Computed values

MgY₂Al (P4/mmm) was studied in LDA, where its DOS near E_F (about ±0.4 eV) equals 0.738 states/eV per atom. A Sc_Ti center in TiMoMn₄ (F-43m) (on 1 of 4 sublattice sites) was studied in GGA-PBEsol, where its DOS near E_F (about ±0.4 eV) equals 1.437 states/eV per atom. Rh5GaS8 (I-4m2) was studied in MS-B86bl, where its DOS near E_F (about ±0.4 eV) equals 0.581 states/eV per atom. SrPtGa (P6₃/mmc) was studied in r²SCAN-L, where its DOS near E_F (about ±0.4 eV) equals 0.584 states/eV per atom.